MS-PBEl gives CaZnBr$_{2}$ (calcium zinc bromide) in R$\bar{3}$m, no. 166 (remark: doubtful: it relaxed to a cell whose proportions differ from the given one's by over 8%) a ΔE$_{f}$ of -1.30 eV per atom. hybrid DFT (HSE06) predicts that CdHfN$_{2}$ (cadmium hafnium nitride) in I$\bar{4}$2d, no. 122 (remark: doubtful: it includes the strain energy of another functional's geometry) has a ΔE$_{f}$ of -0.79 eV per atom. DFT (PBEsol) predicts that Cs$_{2}$Mg$_{4}$SSe$_{3}$ in Amm2, no. 38 has a ΔE$_{f}$ of -0.96 eV per atom. PET-MAD-S 1.6 (machine-learned potential) gives the Rh-Pt-Zn-Cd compound RhPtZnCd in Pmmm, no. 47 a ΔE$_{f}$ of -0.36 eV per atom.